Simulation summary

Within r²SCAN+rVV10, BiHg3SeS3Br (space group P213) is found to have a net magnetic moment μ of 0.00 μB/atom.

MgVCoPd5 (space group P4/mmm) was studied in PBEsol, where its net magnetic moment μ equals 0.17 μB/atom.

Within r²SCAN+U, Fe21Ti9O40 (space group P1) is found to have a net magnetic moment μ of 0.94 μB/atom.

Ta4O5 (space group I41/amd) was studied in r2SCAN, where its net magnetic moment μ equals 0.00 μB/atom.

Within r²SCAN+rVV10, MgGeBi2 (space group P-1) is found to have a net magnetic moment μ of 0.00 μB/atom.

Zr2PtSb4 (space group Pbam) was studied in r²SCAN+rVV10, where its net magnetic moment μ equals 0.00 μB/atom.

Within r²SCAN+U, CaBiFeO4 (space group Pnma) is found to have a net magnetic moment μ of 0.00 μB/atom.

Zn3VO5 (space group Pmn21) was studied in r²SCAN+U+rVV10 (remark: the magnetic order is undecided), where its net magnetic moment μ equals 0.00 μB/atom.

La3Hf4N3 (space group P3) was studied in r2SCAN, where its net magnetic moment μ equals 0.00 μB/atom.

Within HSE06, In2WO3 (space group P21/c) is found to have a net magnetic moment μ of 0.00 μB/atom.

BaWF8 (space group P4/nmm) was studied in r2SCAN, where its net magnetic moment μ equals 0.00 μB/atom.

AlHfBO5 (space group C2/m) was studied in r2SCAN, where its net magnetic moment μ equals 0.00 μB/atom.